Simulation summary

Al17Ca47Sc2 (P1, #1) | r²SCAN | largest atomic moment 0.88 μB | magnetisation 0.00 T | size of the spin polarisation at Fermi level 0.00 % | lead of parallel spins over the best other order -17 meV per magnetic atom
CrS2 (P-3m1) | r2SCAN+rVV10 | largest atomic moment 2.43 μB | magnetisation 0.48 T | size of the spin polarisation at Fermi level 70 % | lead of parallel spins over the best other order 45 meV per magnetic atom
Ba3Cu2O6 (I4/mmm, #139) | r²SCAN | largest atomic moment 0.67 μB | magnetisation 0.00 T | size of the spin polarisation at Fermi level 0.00 % | lead of parallel spins over the best other order -30 meV per magnetic atom
Co12Ni17 (I-43m, #217) | r²SCAN | largest atomic moment 2.00 μB | magnetisation 1.27 T | size of the spin polarisation at Fermi level 67 % | lead of parallel spins over the best other order 86 meV per magnetic atom